Simulation summary

When a C atom (in C3H9Si; bonded to 3 H and Si; C-Si 1.90 Å) of reacted SiMe3Cl (split into C3H9Si (on O) and Cl (on Hf)) on clean amorphous HfO<sub>2</sub> surface (at a coverage of 0.84/nm²) is calculated with PBEsol ΔSCF on r²SCAN+rVV10 geometries (remark: its lab check passed, but had no case like this; one small patch, and a learned potential made the glass; other products may be lower), the C 1s core-level binding energy (CLBE, from the surface's pre-adsorption vacuum level, aligned to one measured peak) is 289.56 eV.
When a C atom (bonded to 2 F, and to N and Ti of the surface) of intact adsorbed CF2 on pristine TiN(100) (at a coverage of 0.86/nm²) is calculated with RPBE ΔSCF on r²SCAN+rVV10 geometries (remark: its lab check passed, but had no case like this), the C 1s binding energy (referenced to the Fermi level, calibrated to one measured line) is 287.88 eV.
We ran r²SCAN ΔSCF on r²SCAN+rVV10 geometries on a C atom (in a molecule with no bond to the surface; bonded to 3 H and C; one of 6 alike) of intact adsorbed Mo(NtBu)2(NMe2)2 on α-cristobalite SiO2(101) with 2.4 OSiMe3 and 2.4 OH per nm² (coverage 0.61 per nm²) (remark: its lab check passed, but had no case like this; one of several forms of this termination) and found that its C 1s core-level binding energy (CLBE, from the surface's pre-adsorption vacuum level, aligned to one measured peak) is 289.28 eV.
When a C atom (bonded to 2 H, C and Si) of intact adsorbed (3-aminopropyl)triethoxysilane on bare Ru(0001) surface (at a coverage of 0.63/nm²) is calculated with RPBE ΔSCF on r²SCAN+rVV10 geometries (remark: its lab check passed, but had no case like this), the C 1s binding energy (referenced to the Fermi level, calibrated to one measured line) is 284.51 eV.
We ran HSE06 ΔSCF on r²SCAN+rVV10 geometries on a C atom (in C2H5S; bonded to 2 H, C and S) of reacted EtSH (split into C2H5S (on Y) and H (on O)) on surface-hydroxylated bixbyite-structured Y<sub>2</sub>O<sub>3</sub>(111) bearing 3.1 bridge-bonded OH per nm² (at a coverage of 0.52/nm²) (remark: its lab check passed, but had no case like this; other products may be lower) and found that its C 1s core-level binding energy (CLBE, from the surface's pre-adsorption vacuum level, aligned to one measured peak) is 289.33 eV.
We ran r²SCAN ΔSCF on r²SCAN+rVV10 geometries on a C atom (bonded to H and 2 C; one of 2 alike) of intact adsorbed pyridine on Si(111)-2×2 with adatoms plus rest atoms, clean (at a coverage of 0.65/nm²) (remark: the real surface's full reconstruction is left out) and found that its C 1s core-level binding energy (CLBE, from the surface's pre-adsorption vacuum level, aligned to one measured peak) is 288.86 eV.
We ran HSE06 ΔSCF on r²SCAN+rVV10 geometries on a C atom (in C2H6InO3; bonded to 2 H, O and In) of the adsorbed product of the step O-InMe2* + O3 → O-InMe(CH2-OOOH)* (earlier: InMe3 binds at O-H and loses Me as CH4) on hydroxylated bixbyite In2O3(111), with 3.4 bridging OH per nm² (coverage 0.56 per nm²) (remark: its lab check passed, but had no case like this; the product may have lower forms) and found that its C 1s core-level binding energy (CLBE, from the surface's pre-adsorption vacuum level, aligned to one measured peak) is 289.92 eV.
When a C atom (in a molecule with no bond to the surface; bonded to O and 3 C; one of 4 alike) of intact adsorbed Hf(OtBu)4 on hydroxylated α-Al<sub>2</sub>O<sub>3</sub> (0001) facet with bridge-bonded OH at a surface concentration of 15.3/nm² (at a coverage of 0.73/nm²) is calculated with HSE06 ΔSCF on r²SCAN+rVV10 geometries (remark: its lab check passed, but had no case like this), the C 1s core-level binding energy (CLBE, from the surface's pre-adsorption vacuum level, aligned to one measured peak) is 291.20 eV.
We ran PBEsol ΔSCF on r²SCAN+rVV10 geometries on a C atom (in C6H18N3Sn; bonded to 3 H and N; one of 6 alike) of reacted Sn(NMe2)4 (split into C6H18N3Sn (on Ge) and C2H6N (on Ge)) on bare Ge(100), with buckled dimers (p(2×2)) (coverage 0.78 per nm²) (remark: its lab check passed, but had no case like this; other products may be lower) and found that its C 1s core-level binding energy (CLBE, from the surface's pre-adsorption vacuum level, aligned to one measured peak) is 290.30 eV.
We ran PBEsol ΔSCF on r²SCAN+rVV10 geometries on a C atom (bonded to 3 H and Al, and to Al of the surface) of intact adsorbed AlMe2Cl on AlN(0001) with 0.75 F per top-layer Al atom (at a coverage of 1.00/nm²) (remark: its lab check passed, but had no case like this; the slab has an unscreened polarization field; the slab's own field lowers the top's lines by roughly 0.55 eV against the substrate's; at best metastable, as a reacted form is lower; a bond of the surface opens) and found that its C 1s core-level binding energy (CLBE, from the surface's pre-adsorption vacuum level, aligned to one measured peak) is 290.31 eV.
When a C atom (bonded to 3 H and C; C-C 1.49 Å; one of 4 alike) of intact adsorbed Ir(acac)3 on bare Ir(111) surface (at a coverage of 0.63/nm²) is calculated with PBEsol ΔSCF on r²SCAN+rVV10 geometries (remark: its lab check passed, but had no case like this), the C 1s binding energy (referenced to the Fermi level, calibrated to one measured line) is 284.75 eV.
We ran r²SCAN ΔSCF on r²SCAN+rVV10 geometries on a C atom (in CH3; bonded to 3 H, and to Zn of the surface) of the adsorbed product of the step GaMe3 → GaMe2* + Me* on bare wurtzite ZnO(10-10) (coverage 0.75 per nm²) (remark: its lab check passed, but had no case like this; the product may have lower forms) and found that its C 1s core-level binding energy (CLBE, from the surface's pre-adsorption vacuum level, aligned to one measured peak) is 287.73 eV.
We ran r²SCAN ΔSCF on r²SCAN+rVV10 geometries on a C atom (bonded to H and 2 C, and to Ga of the surface; one of 2 alike) of intact adsorbed MgCp2 on pristine GaN(10-10) (at a coverage of 1.01/nm²) (remark: its lab check passed, but had no case like this; partly dissociated, with a bond stretched by over 18%) and found that its C 1s core-level binding energy (CLBE, from the surface's pre-adsorption vacuum level, aligned to one measured peak) is 289.34 eV.
We ran PBEsol ΔSCF on r²SCAN+rVV10 geometries on a C atom (in C2H5; bonded to 2 H and C, and to 2 W of the surface) of the adsorbed product of the step ZnEt2 → ZnEt* + Et* on W(110) surface with a 1/2 ML (2×1) oxygen overlayer in threefold sites (at a coverage of 0.88/nm²) (remark: its lab check passed, but had no case like this; the product may have lower forms) and found that its C 1s binding energy (referenced to the Fermi level, calibrated to one measured line) is 283.86 eV.
We ran RPBE ΔSCF on r²SCAN+rVV10 geometries on a C atom (bonded to 4 C) of intact adsorbed dicobalt hexacarbonyl tert-butylacetylene on bare TiSi<sub>2</sub> (001) substrate (C54 phase) (at a coverage of 0.64/nm²) (remark: its lab check passed, but had no case like this; the thin slab distorts; the surface is metastable, as it has a lower form; partly dissociated, with a bond stretched by over 18%; a charge-transfer final state, so the main line may lie higher) and found that its C 1s binding energy (referenced to the Fermi level, calibrated to one measured line) is 285.23 eV.
We ran r²SCAN ΔSCF on r²SCAN+rVV10 geometries on a C atom (in C11H20O2; bonded to 3 H and C; one of 6 alike) of reacted 2,2,6,6-tetramethyl-3,5-heptanedione (enol) (inserted into a surface Si-N bond) on amorphous Si3N4 with 4.3 NH2 and 4.3 NH per nm² (coverage 0.43 per nm²) (remark: its lab check passed, but had no case like this; one small patch, and a learned potential made the glass; the surface is metastable, as it has a lower form; other products may be lower) and found that its C 1s core-level binding energy (CLBE, from the surface's pre-adsorption vacuum level, aligned to one measured peak) is 288.62 eV.
When a C atom (bonded to H, 2 C and Co; one of 2 alike) of intact adsorbed CoCp(CO)2 on bare Al(111) surface (at a coverage of 0.91/nm²) is calculated with r²SCAN ΔSCF on r²SCAN+rVV10 geometries (remark: its lab check passed, but had no case like this; partly dissociated, with a bond stretched by over 18%), the C 1s binding energy (referenced to the Fermi level, calibrated to one measured line) is 284.25 eV.
We ran r²SCAN ΔSCF on r²SCAN+rVV10 geometries on a C atom (in C2H4; bonded to 2 H and C, and to Si of the surface) of reacted C2H4 (inserted into a surface Ge-Si bond) on Si<sub>0.5</sub>Ge<sub>0.5</sub>(100) with Si–OH and Ge–H on every dimer, alternating sides along the dimer row (at a coverage of 0.82/nm²) (remark: one random arrangement of the alloy; other products may be lower) and found that its C 1s core-level binding energy (CLBE, from the surface's pre-adsorption vacuum level, aligned to one measured peak) is 288.43 eV.
When a C atom (bonded to 3 H and C; one of 4 alike) of intact adsorbed (di-sec-butylamino)silane on bare Cu(111) surface (at a coverage of 1.14/nm²) is calculated with PBEsol ΔSCF on r²SCAN+rVV10 geometries (remark: its lab check passed, but had no case like this; the hole is probably overscreened in this small cell), the C 1s binding energy (referenced to the Fermi level, calibrated to one measured line) is 284.99 eV.
We ran RPBE ΔSCF on r²SCAN+rVV10 geometries on a C atom (bonded to H, 2 C and Hf; one of 5 alike) of intact adsorbed HfCp(NMe2)3 on bare Pd(111) surface (at a coverage of 0.95/nm²) (remark: its lab check passed, but had no case like this; the hole is probably overscreened in this small cell; a charge-transfer final state, so the main line may lie higher) and found that its C 1s binding energy (referenced to the Fermi level, calibrated to one measured line) is 285.04 eV.
We ran HSE06 ΔSCF on r²SCAN+rVV10 geometries on a C atom (bonded to H and 2 O, and to O of the surface) of intact adsorbed HCOOH on β-Ga<sub>2</sub>O<sub>3</sub> (010) surface without adsorbates (at a coverage of 0.73/nm²) (remark: its lab check passed, but had no case like this; the surface is metastable, as it has a lower form; at best metastable, as a reacted form is lower; a bond of the surface opens) and found that its C 1s core-level binding energy (CLBE, from the surface's pre-adsorption vacuum level, aligned to one measured peak) is 294.90 eV.
We ran PBEsol ΔSCF on r²SCAN+rVV10 geometries on a C atom (bonded to 2 H, N and C; one of 4 alike) of intact adsorbed SiH2(NEt2)2 on distorted cubic TaN(100) without adsorbates (at a coverage of 0.65/nm²) (remark: its lab check passed, but had no case like this; the thin slab distorts; the surface is metastable, as it has a lower form; the slab is probably too thin, so it may be 0.4 eV off; the hole is probably overscreened in this small cell) and found that its C 1s binding energy (referenced to the Fermi level, calibrated to one measured line) is 286.67 eV.
We ran PBEsol ΔSCF on r²SCAN+rVV10 geometries on a C atom (bonded to 3 H and N; C-N 1.44 Å; one of 2 alike) of intact adsorbed Hf(NMe2)4 on hydroxylated (111)-oriented MgO slab with 13.1 bridged OH groups per nm² (at a coverage of 1.09/nm²) (remark: its lab check passed, but had no case like this) and found that its C 1s core-level binding energy (CLBE, from the surface's pre-adsorption vacuum level, aligned to one measured peak) is 288.52 eV.
When a C atom (in CH3; bonded to 3 H, and to Si of the surface) of reacted GaMe3 (split into C2H6Ga (on C) and CH3 (on Si)) on bare 4H-SiC(11-20) (coverage 0.93 per nm²) is calculated with PBEsol ΔSCF on r²SCAN+rVV10 geometries (remark: its lab check passed, but had no case like this; other products may be lower), the C 1s core-level binding energy (CLBE, from the surface's pre-adsorption vacuum level, aligned to one measured peak) is 288.77 eV and the C 1s chemical shift referenced to the substrate's own C 1s line is 0.67 eV.
When a C atom (bonded to 2 H and 2 C; one of 2 alike) of intact adsorbed BuNH2 on bare Co(0001) (coverage 1.19 per nm²) is calculated with r²SCAN ΔSCF on r²SCAN+rVV10 geometries (remark: its lab check passed, but had no case like this; the hole is probably overscreened in this small cell), the C 1s binding energy (referenced to the Fermi level, calibrated to one measured line) is 284.96 eV.
When a C atom (in C9H24N3Ti; bonded to 2 H, N and C; one of 3 alike) of the adsorbed product of the step O-H* + Ti(NEtMe)4 → O-Ti(NEtMe)3* + HNEtMe on TiO<sub>2</sub>(001) (anatase, hydroxylated, terminal OH at 4.7 nm⁻²) (at a coverage of 0.78/nm²) is calculated with HSE06 ΔSCF on r²SCAN+rVV10 geometries (remark: its lab check passed, but had no case like this; the real surface's full reconstruction is left out; the product may have lower forms), the C 1s core-level binding energy (CLBE, from the surface's pre-adsorption vacuum level, aligned to one measured peak) is 290.66 eV.
When a C atom (in C13H17HfO; bonded to 3 C and Hf; one of 2 alike) of reacted Hf(MeCp)2Me(OMe) (split into C13H17HfO (on O) and CH3 (on Cu)) on pristine Cu<sub>2</sub>O(111) (at a coverage of 0.81/nm²) is calculated with HSE06 ΔSCF on r²SCAN+rVV10 geometries (remark: its lab check passed, but had no case like this; another termination may be more stable; the surface is metastable, as it has a lower form; includes a rearrangement of the slab; other products may be lower; less sure, as electrons probably drifted into a level that the hole pulls down), the C 1s core-level binding energy (CLBE, from the surface's pre-adsorption vacuum level, aligned to one measured peak) is 290.20 eV.
When a C atom (in C6H14N; bonded to 3 H and C; one of 4 alike) of the adsorbed product of the step SiH3(NiPr2) → SiH3* + NiPr2* on bare GaAs(110) (coverage 0.74 per nm²) is calculated with PBEsol ΔSCF on r²SCAN+rVV10 geometries (remark: its lab check passed, but had no case like this; the product may have lower forms), the C 1s core-level binding energy (CLBE, from the surface's pre-adsorption vacuum level, aligned to one measured peak) is 289.00 eV.